| Formula | Symmetry | System | Theory | Remark | Result |
|---|---|---|---|---|---|
| Ta3VN4 | P-6m2 | neutral Ta vacancy (site 2 of 2), 32-atom cell | HSE06 hybrid DFT | doubtful | net spin magnetization integrated over the cell 1 μ_B |
| FrScSe2 | P63/mmc | As substituting for Se, 1 in 16 | mTASK | - | net spin magnetization integrated over the cell 1 μ_B; highest spin magnetic moment among all atomic sites 0.346 μ_B |
| Mg2Zn3S5 | Imm2 | neutral Zn vacancy (site 2 of 2), 30-atom cell | DFT (PBEsol) | doubtful: the moment doesn't fit the electron count, so bands are partly filled on this k-mesh | net spin magnetization integrated over the cell 1.144 μ_B; highest spin magnetic moment among all atomic sites 0.215 μ_B |
| wolframite-type InVO4 | P2/c | Fe substituting for V, 1 in 4 | DFT (PBEsol) | - | net spin magnetization integrated over the cell 3 μ_B; highest spin magnetic moment among all atomic sites 2.072 μ_B |
| rutile SnO2 | P42/mnm | Cu substituting for Sn, 1 in 8 | vdW-DF | doubtful: the moment doesn't fit the electron count, so bands are partly filled on this k-mesh | net spin magnetization integrated over the cell 0.854 μ_B; highest spin magnetic moment among all atomic sites 0.358 μ_B |
| CrSiTe3 | R-3 | Ge substituting for Si, 1 in 6 | SCAN | - | net spin magnetization integrated over the cell 18 μ_B; highest spin magnetic moment among all atomic sites 3.301 μ_B |
| In<sub>5</sub>GaP<sub>5</sub>As | P3m1, no. 156 | Ge<sub>P</sub> center (site 4 of 5), 1/20 substitution | HSE06 hybrid DFT | doubtful | net spin magnetization integrated over the cell 0.000 μ_B; highest spin magnetic moment among all atomic sites 0.000 μ_B |
| rhombohedral Ba2LaRuO6 | R-3 | neutral Ba vacancy (VBa), calculated in a cell of 30 atoms | vdW-DF-cx | not the ground state | net spin magnetization integrated over the cell 7 μ_B; highest spin magnetic moment among all atomic sites 1.769 μ_B |
| K<sub>2</sub>TiWN<sub>4</sub> | I-4, no. 82 | neutral Vac<sub>N</sub> center, 40-atom simulation cell | r²SCAN+D3(BJ)-ATM | - | net spin magnetization integrated over the cell 1 μ_B; highest spin magnetic moment among all atomic sites 0.160 μ_B |
| MgCd<sub>4</sub>S<sub>3</sub>Se<sub>2</sub> | Cm, no. 8 | Mn<sub>Cd</sub> center (next to 4 Se), 1/12 substitution | r²SCAN+rVV10 | - | net spin magnetization integrated over the cell 5 μ_B; highest spin magnetic moment among all atomic sites 4.392 μ_B |
| 1T-hafnium(IV) sulfide | P-3m1, no. 164 | Ba<sub>Hf</sub> center, 1/9 substitution | DFT-LDA | - | net spin magnetization integrated over the cell 0.081 μ_B; highest spin magnetic moment among all atomic sites 0.011 μ_B |
| Rh4NiSi2 | R-3m | Al substituting for Si, 1 in 8 | r2SCAN meta-GGA | doubtful | net spin magnetization integrated over the cell 5.471 μ_B; highest spin magnetic moment among all atomic sites 0.892 μ_B |
| ordered ZnS<sub>0.75</sub>Te<sub>0.25</sub> | Amm2, no. 38 | Sb<sub>Te</sub> center, 1/4 substitution | SOGGA | doubtful | net spin magnetization integrated over the cell 0.258 μ_B; highest spin magnetic moment among all atomic sites 0.050 μ_B |
| Mo<sub>3</sub>S<sub>3</sub>Se<sub>2</sub>Te | P3m1, no. 156 | neutral Te<sub>i</sub> center, 36-atom simulation cell | rVV10 | doubtful | net spin magnetization integrated over the cell 0.124 μ_B; highest spin magnetic moment among all atomic sites 0.036 μ_B |
| strontium aluminum niobate (Sr<sub>2</sub>AlNbO<sub>6</sub>) | Fm-3m, no. 225 | Ir<sub>Nb</sub> center, 1/4 substitution | r2SCAN meta-GGA | - | net spin magnetization integrated over the cell 2 μ_B |
| GeS2 | P42/nmc | Cr substituting for Ge, 1 in 8 | rVV10 | doubtful: the moment doesn't fit the electron count, so bands are partly filled on this k-mesh | net spin magnetization integrated over the cell 0.889 μ_B; highest spin magnetic moment among all atomic sites 0.932 μ_B |
| Mg<sub>2</sub>Cd<sub>4</sub>SSe<sub>5</sub> | Pm, no. 6 | Sb<sub>Se</sub> center (site 1 of 5), 1/10 substitution | DFT-LDA | doubtful | net spin magnetization integrated over the cell 0.172 μ_B; highest spin magnetic moment among all atomic sites 0.045 μ_B |
| akimotoite (MgSiO3) | R-3 | Fe substituting for Si, 7.14% Fe | r²SCAN+rVV10 | doubtful: the run may have ended in a false, metastable or unconverged electronic or spin state | net spin magnetization integrated over the cell 4 μ_B; highest spin magnetic moment among all atomic sites 3.349 μ_B |
| Cd<sub>5</sub>Zn<sub>3</sub>S<sub>7</sub>Se | P3m1, no. 156 | neutral Vac<sub>Cd</sub> center (site 3 of 5), 48-atom simulation cell | r²SCAN+D4 | doubtful | net spin magnetization integrated over the cell 0.417 μ_B; highest spin magnetic moment among all atomic sites 0.097 μ_B |
| carborundum (SiC) | P3m1, no. 156 | Na<sub>Si</sub> center (site 3 of 5), 1/35 substitution | DFT (PBEsol) | - | net spin magnetization integrated over the cell 3 μ_B; highest spin magnetic moment among all atomic sites 0.344 μ_B |
| GeHfO<sub>3</sub> | R3m, no. 160 | Ta<sub>Hf</sub> center, 1/9 substitution | DFT (PBEsol) | - | net spin magnetization integrated over the cell 1 μ_B; highest spin magnetic moment among all atomic sites 0.300 μ_B |
| NaInGe<sub>2</sub>O<sub>6</sub> | C2/c, no. 15 | N<sub>O</sub> center (2-fold site), 1/24 substitution | rMS-RPBEl | - | net spin magnetization integrated over the cell 1 μ_B; highest spin magnetic moment among all atomic sites 0.575 μ_B |
| ordered PbS<sub>0.625</sub>Se<sub>0.375</sub> | Pm, no. 6 | neutral Pb<sub>S</sub> center (site 1 of 5), 32-atom simulation cell | r²SCAN+rVV10 | - | net spin magnetization integrated over the cell 1.908 μ_B; highest spin magnetic moment among all atomic sites 0.471 μ_B |
| titanium trisulphide (TiS<sub>3</sub>) | P2<sub>1</sub>/m, no. 11 | Ge<sub>S</sub> center (site 2 of 3), 1/24 substitution | rVV10 | - | net spin magnetization integrated over the cell 0.000 μ_B; highest spin magnetic moment among all atomic sites 0.210 μ_B |